First-principles data

crystal & theory & remark & edge-diffusion jump rate per path along the base of the step at 25 °C [s⁻¹] & edge-diffusion jump rate per path along the base of the step at 100 °C [s⁻¹] & edge-diffusion jump rate per path along the base of the step at 250 °C [s⁻¹] & edge-diffusion jump rate per path along the base of the step at 400 °C [s⁻¹] \\
\hline
a single Pt adatom at a close-packed step of Nb(110) & transition-state theory on r2SCAN+rVV10 with PBEsol's prefactor & this method missed its lab check on barriers; the slab's magnetism may be an artefact & 1100 & 74000 & 9.5e+06 & 1.4e+08 \\
isolated In adatom at a close-packed step edge of Ir(100) & transition-state theory on PBEsol with r2SCAN+rVV10's prefactor & the same calculation in r2SCAN+rVV10 missed its lab check on barriers & 83000 & 2.7e+06 & 1.4e+08 & 1.3e+09 \\